DFT results

When a Zn atom (bonded to 4 O; 3.32 Å from the defect) at an O vacancy holding two H (charge +2; as one H on metal and a hydroxyl; the missing O was bonded to 2 In and 1 Zn; nearest metals In at 2.0 Å, In at 2.3 Å, Zn at 2.7 Å, Ga at 3.4 Å and Ga at 3.6 Å) in amorphous InGaZnO4 is calculated with r2SCAN meta-GGA (remark: not checked against measurements; a learned potential made the glass; the structure isn't a minimum in HSE06; without the cell's charged background, about 0.2 eV higher per unit of positive charge; with the core hole its sign may differ), the initial-state Zn 1s binding energy relative to the average for zinc in the defect-free film is 0.40 eV and the initial-state ΔBE(Zn 1s) vs. the same atom without the defect is 0.08 eV.